Calculated properties

We ran r²SCAN on hexagonal NiCuSi (P6$_3$/mmc, no. 194) and found that its net spin moment is 0.00 μ_B/atom.